Computed values

At the r2SCAN+rVV10 level, the reaction Fe(CO)5 → Fe(CO)4* + CO (neutral ligand's displacement) on α-cristobalite SiO2(101) with 4.9 Q3 silanols (single Si-OH) per nm² (A = 1.63 nm² per surface cell) shows a zero-point correction to the activation barrier (from the adsorbed state) of -0.08 eV, a zero-point correction to the transition-state energy (relative to the separated reactants) of -0.06 eV, a zero-point correction to the adsorption energy before reaction of 0.02 eV and a zero-point correction to the reaction energy (from the separated reactants to the separated products) of -0.06 eV.

According to r2SCAN+rVV10, the etch step (*N)2SiCl2 + HF(g) → (*N)SiCl2F + *NH (HF breaking the Si-N back bond; once the site has reacted with 1 HCl; the site also has a dative bond to *NH2) on β-Si3N4(0001) surface with 6.0 Cl atoms and 6.0 NH groups per nm² (simulation cell of 1.50 nm²) has a zero-point correction to the activation barrier (from the adsorbed state) of -0.07 eV and a zero-point correction to the transition-state energy (relative to the separated reactants) of 0.01 eV.

According to r2SCAN+rVV10, the etch step *In + *OH + HF(g) → *In-F + H2O(g) (HF turning OH into H2O; once the site has reacted with 1 HF) on pristine bixbyite In2O3(111) (simulation cell of 1.78 nm²) has a zero-point correction to the activation barrier (from the adsorbed state) of -0.01 eV, a zero-point correction to the transition-state energy (relative to the separated reactants) of 0.04 eV, a zero-point correction to the adsorption energy before reaction of 0.06 eV and a zero-point correction to the reaction energy (from the separated reactants to the separated products) of 0.01 eV.

According to r2SCAN+rVV10, the reaction SiH3CH3(g) → SiH2CH3* + H* (dissociative adsorption; SiH2CH3 goes to the Ge atom and H to the Si atom) at the two atoms of one dimer (bare Si and bare Ge) on clean Si0.5Ge0.5(001)-2×1, strained to the lattice of Si (−2.0%) (2.36 nm² cell) (remark: one random arrangement of the alloy) has a zero-point correction to the activation barrier (from the adsorbed state) of -0.03 eV, a zero-point correction to the transition-state energy (relative to the separated reactants) of 0.00 eV, a zero-point correction to the adsorption energy before reaction of 0.03 eV and a zero-point correction to the reaction energy (from the separated reactants to the product) of 0.04 eV.

At the r2SCAN+rVV10 level, the reaction Ti(OiPr)4 → Ti(OiPr)3* + OiPr* (dissociative adsorption) on bare Ge(100) showing the p(2×2) buckled-dimer structure (A = 1.28 nm² per surface cell) (remark: crowded by its periodic images) shows a zero-point correction to the activation barrier (from the adsorbed state) of 0.00 eV and a zero-point correction to the transition-state energy (relative to the separated reactants) of 0.01 eV.

According to r2SCAN+rVV10, the reaction Cl* + H* → HCl(g) (recombinative desorption) at neighbouring atoms of two dimers in one row (Si-Cl and Ge-H) on otherwise hydrogen-covered Si0.75Ge0.25(001)-(2×1) surface, epitaxially strained to the Si lattice parameter (−1.0%) (A = 2.36 nm² per surface cell) (remark: one random arrangement of the alloy; the saddle may be that of another motion) has a zero-point correction to the activation barrier of -0.05 eV.

At the r2SCAN+rVV10 level, the reaction O-Sn(iPr)(NMe2)2* + H2O → O-Sn(iPr)(NMe2)(OH)* + HNMe2 (co-reactant's ligand exchange; following O-H* + Sn(iPr)(NMe2)3 → O-Sn(iPr)(NMe2)2* + HNMe2; the grafted Sn is bonded to one O of the surface) on hydroxylated rutile SnO2(110), with 4.7 terminal OH and 4.7 bridging OH per nm² (1.29 nm² cell) (remark: sensitive to the slab's thickness) shows a zero-point correction to the activation barrier (from the adsorbed state) of -0.09 eV, a zero-point correction to the transition-state energy (relative to the separated reactants) of 0.01 eV and a zero-point correction to the adsorption energy before reaction of 0.10 eV.

According to r2SCAN+rVV10, the etch step Cl2(g) → Cl (on 1 Al) + Cl (on 1 O), with the surface's Al-O formed (Cl2 breaking its Cl-Cl bond) on pristine amorphous Al2O3 (simulation cell of 1.11 nm²) (remark: one patch of a glass that a learned potential made) has a zero-point correction to the activation barrier (from the adsorbed state) of -0.01 eV, a zero-point correction to the transition-state energy (relative to the separated reactants) of 0.01 eV, a zero-point correction to the adsorption energy before reaction of 0.02 eV and a zero-point correction to the reaction energy (from the separated reactants to the product) of 0.03 eV.

At the r2SCAN+rVV10 level, the ligand transfer F* + B(CH3)3 → CH3* + BF(CH3)2, which hands CH3 to a top Hf atom (originally bonded to 6 F) on a-HfF4 (surface area of 1.39 nm² per cell) (remark: one site of one small amorphous model) shows a zero-point correction to the activation barrier (from the adsorbed state) of 0.01 eV, a zero-point correction to the transition-state energy (relative to the separated reactants) of 0.06 eV, a zero-point correction to the adsorption energy before reaction of 0.05 eV and a zero-point correction to the reaction energy (from the separated reactants to the separated products) of -0.03 eV.

According to r2SCAN+rVV10, the reaction O-H* + O-SiCl3* → (O)2SiCl2* + HCl (later ligand exchange; following O-H* + SiCl4 → O-SiCl3* + HCl; the grafted Si is bonded to two O and one OH of the surface) on hydroxylated monoclinic HfO2(001), with 7.6 bridging OH per nm² (in-plane supercell area of 1.06 nm²) has a zero-point correction to the activation barrier (from an intermediate) of -0.16 eV and a zero-point correction to the reaction energy (to the separated products) of -0.14 eV.

According to r2SCAN+rVV10, the reaction H2O(g) → OH* + H* (dissociative adsorption; OH goes to the Ge atom and H to the Sn atom) at the two atoms of one dimer (bare Ge and bare Sn) on clean Ge(001) 2×1 (A = 2.56 nm² per surface cell) has a zero-point correction to the activation barrier (from the adsorbed state) of -0.18 eV, a zero-point correction to the transition-state energy (relative to the separated reactants) of -0.08 eV, a zero-point correction to the adsorption energy before reaction of 0.10 eV and a zero-point correction to the reaction energy (from the separated reactants to the product) of -0.04 eV.

At the r2SCAN+rVV10 level, the etch step (*C)2CH2 + H(g) → (*C)CH3 + *C• (H• breaking the C-C back bond; once the site has reacted with 1 H2) on H-terminated diamond(111) with one H per top C atom (surface area of 0.88 nm² per cell) shows a zero-point correction to the activation barrier (from the adsorbed state) of -0.01 eV, a zero-point correction to the transition-state energy (relative to the separated reactants) of 0.05 eV and a zero-point correction to the adsorption energy before reaction of 0.05 eV.